Compound & Symmetry & System & Functional & Remark & Result \\
\hline
m-ZrO2(-111) hydroxylated with 4.5 bridging OH nm⁻² & - & reaction Mo(CO)6 → Mo(CO)5* + CO, 1.33 nm² cell, gas at 10 Pa & transition-state theory on optB88-vdW//r2SCAN+rVV10 & r2SCAN+rVV10 missed its lab check on sticking probabilities & Arrhenius parameter E_a for the rate constant from the adsorbed state at 250 °C 1.00 eV; log k (base 10, k in s⁻¹) for the surface reaction from the adsorbed state at 250 °C 3.0; log10(k_rev/s⁻¹) at 250 °C 7.0; log10 of the reactive sticking coefficient at 250 °C -8.1 \\
reaction [Co(C2H3N3)(H2O)5]³⁺ ⇌ [Co(C2H3N3)(OH)(H2O)4]²⁺ + H⁺ in aqueous solution & - & ligand, in any protonation state: 1,2,4-triazole & r2SCAN-D4/SMD//B3LYP-D4 with no outer waters and a literature proton hydration energy & the same calculation in ωB97M-V/SMD missed its lab check; the method's mean absolute error on like measurements is 4.0 log units & pK_a at 25 °C -5.5 \\
wurtzite GaN & P63mc & interstitial F, charge 0, spin 1/2, about Cs symmetry, nucleus: N with 3 Ga at 1.88 to 1.95 Å and 1 F at 2.14 Å, with the most spin & HSE06 hybrid DFT & this charge is never the stable one & p-projected spin magnetization within the atom's PAW sphere 0.540 electrons \\
pristine (0001) facet of α-phase Al2O3 & - & S atom (in SH; bonded to H, and to Al of the surface) of reacted H2S (split into SH (on Al) and H (on O)), coverage 0.73 per nm² & PBEsol ΔSCF on r2SCAN+rVV10 geometries & not checked against measurements; other products may be lower & S 2p3/2 CLS relative to S coordinated to 2 H in an isolated H2S molecule -3.17 eV \\